First-principles data

Within GGA-PBEsol, PtNiCu2 (P4/mmm) is found to have a lowest zone-centre optic mode frequency (negative when imaginary) of 141.5 cm-1, a phonon-limited in-plane resistivity ρab at 300 K of 6.379 micro-ohm cm, a phonon resistivity ρph parallel to c at T = 300 K of 7.183 micro-ohm cm, a λe-ph of 0.217 and an average distance an electron travels between collisions at 300 K of 12.82 nm.
LiB (P6₃/mmc) was studied in PET-OMat-S (machine-learned potential), where its lowest zone-centre optic mode frequency (negative when imaginary) equals 137.2 cm-1.
Ge5Si3 (Cm) (+2% biaxial strain in the (010) plane) was studied in GFN1-xTB (tight binding), where its lowest zone-centre optic mode frequency (negative when imaginary) equals 62.11 cm-1.
Within r²SCAN, Rb₄HClBr₂ (P2/m) is found to have a lowest zone-centre optic mode frequency (negative when imaginary) of 35.31 cm-1.
ZnRuHf₂ (P4/mmm) was studied in HSE06, where its lowest zone-centre optic mode frequency (negative when imaginary) equals 89.10 cm-1.
Within GGA-PBEsol, YZr2N3 (I4/mmm) is found to have a lowest zone-centre optic mode frequency (negative when imaginary) of 177.4 cm-1.
BaSr₄S₅ (I4/mmm) was studied in SevenNet-l3i5+D3(BJ) (machine-learned potential), where its lowest zone-centre optic mode frequency (negative when imaginary) equals 41.44 cm-1.
Ag2Au (I4/mmm) (+2% biaxial strain in the (001) plane) was studied in MACE-MPA-0 (machine-learned potential), where its lowest zone-centre optic mode frequency (negative when imaginary) equals 75.92 cm-1.